According to HSE06, a Zr3As2(100) slab (No. 62) (10.5-Å-thick slab) has a WF of 3.77 eV.

According to PET-MAD-S 1.6 (machine-learned potential), the (110) surface of K2NbCl2Br4 (C2/m) (11.7 Å film) has a surface energy γ of 0.07 J m-2.

According to HSE06, Mg3Zn3S2Te4 (No. 8) has a computed max. energy gap near EF of 2.213 eV and a computed occupied-unoccupied gap of 2.213 eV.

According to HISS, CaTiF6 (No. 12) has a computed band gap Eg of 8.18 eV.

According to r2SCAN, a CaHfIr(100) slab (No. 129) (11.2-Å-thick slab) has a mean nearest-neighbour distance of 2.753 Å, a film thickness t from the outermost nuclear positions of 8.993 Å and a minimum atomic pair distance r_min of 2.490 Å.

At the HSE06 level, a BaIr2Sn2(100) slab (No. 129) (9.1-Å-thick slab) shows a computed band gap Eg of 0.00 eV.

According to PBEsol+DMFT, L12 Ni3Sn has a largest local d moment surviving at long times in the paramagnet of 0.093 μ_B and a largest instantaneous d-shell magnetic moment of 0.985 μ_B.

At the r2SCAN level, a (001) film of Fe5Ni6Ge (about 10 Å thick (on the ordered crystal's own axes), with Mn for the outermost Fe) shows a density of states N(E) averaged over approximately EF ± 0.2 eV of 0.594 states/eV per atom, a near-EF spin polarization of -51.02 % and a max. atomic spin moment ms of 4.169 μ_B.